DFT results

Crystal	Case	Method	Remark	Result
short-circuited capacitor of tetragonal P4mm BaTiO3 (001) between a SrO-terminated SrRuO3(001) bottom electrode and a Pd(001) top electrode	N = 17 cation planes, TiO2 termination, cubic-perovskite SrRuO3 and fcc Pd strained into registry with the film, abrupt monodomain model, down-polarized, counting from the top interface	r2SCAN+rVV10	not checked against measurements	out-of-plane polar cation-anion offset in cation plane 7 0.13 Å; out-of-plane polar cation-anion offset in cation plane 8 0.11 Å; out-of-plane polar cation-anion offset in cation plane 9 0.13 Å; out-of-plane polar cation-anion offset in cation plane 10 0.11 Å; out-of-plane polar cation-anion offset in cation plane 11 0.13 Å; out-of-plane polar cation-anion offset in cation plane 12 0.11 Å
a shorted capacitor of wurtzite ZnO (0001) between Cu(111) electrodes	8 cation planes thick, fcc Cu strained to fit the film, abrupt single-domain model, planes counted from the interface that the polarization points away from	r2SCAN+rVV10	not checked against measurements	out-of-plane polar cation-anion offset in cation plane 7 0.64 Å; out-of-plane polar cation-anion offset in cation plane 8 0.71 Å
shorted capacitor of tetragonal (P4mm) BaTiO3 (001) on SrO-ended SrRuO3(001) and under TiN(001)	17 cation planes thick, ending in TiO2, cubic perovskite SrRuO3 and rock-salt TiN strained to fit the film, abrupt single-domain model, polarized away from the top interface, planes counted from the interface that the polarization points away from	r2SCAN+rVV10	not checked against measurements; the top electrode is strained by up to 6.1%	out-of-plane polar cation-anion offset in cation plane 7 0.14 Å; out-of-plane polar cation-anion offset in cation plane 8 0.13 Å; out-of-plane polar cation-anion offset in cation plane 9 0.14 Å; out-of-plane polar cation-anion offset in cation plane 10 0.13 Å; out-of-plane polar cation-anion offset in cation plane 11 0.14 Å; out-of-plane polar cation-anion offset in cation plane 12 0.13 Å
shorted PbZr0.5Ti0.5O3-based FeCAP (P4mm phase, (001) orientation) with V(001) electrodes	16 cation planes thick, ending in (Zr,Ti)O2 below and PbO above, ordered alloy, bcc V strained to fit the film, single domain, polarized toward the top interface, planes counted from the interface that the polarization points away from	r2SCAN+rVV10	not checked against measurements; the electrode is strained by up to 5.3%	out-of-plane polar cation-anion offset in cation plane 7 0.38 Å; out-of-plane polar cation-anion offset in cation plane 8 0.51 Å; out-of-plane polar cation-anion offset in cation plane 9 0.38 Å; out-of-plane polar cation-anion offset in cation plane 10 0.51 Å; out-of-plane polar cation-anion offset in cation plane 11 0.38 Å; out-of-plane polar cation-anion offset in cation plane 12 0.51 Å
a shorted capacitor of tetragonal (P4mm) PbTiO3 (001) between Pt(001) electrodes	17 cation planes thick, ending in PbO, fcc Pt strained to fit the film, abrupt single-domain model, with Ba in place of all the outermost cations at its top interface, polarized toward the top interface, planes counted from the interface that the polarization points away from	r2SCAN+rVV10	not checked against measurements	out-of-plane polar cation-anion offset in cation plane 7 0.34 Å; out-of-plane polar cation-anion offset in cation plane 8 0.26 Å; out-of-plane polar cation-anion offset in cation plane 9 0.33 Å; out-of-plane polar cation-anion offset in cation plane 10 0.26 Å; out-of-plane polar cation-anion offset in cation plane 11 0.34 Å; out-of-plane polar cation-anion offset in cation plane 12 0.26 Å
a shorted capacitor of tetragonal (P4mm) PbTiO3 (001) on SrO-ended SrRuO3(001) and under Al(001)	17 cation planes thick, ending in TiO2, cubic perovskite SrRuO3 and fcc Al strained to fit the film, abrupt single-domain model, polarized away from the top interface, planes counted from the interface that the polarization points away from	r2SCAN+rVV10	not checked against measurements; an electrode reconstructed	out-of-plane polar cation-anion offset in cation plane 7 0.34 Å; out-of-plane polar cation-anion offset in cation plane 8 0.46 Å; out-of-plane polar cation-anion offset in cation plane 9 0.33 Å; out-of-plane polar cation-anion offset in cation plane 10 0.45 Å; out-of-plane polar cation-anion offset in cation plane 11 0.32 Å; out-of-plane polar cation-anion offset in cation plane 12 0.43 Å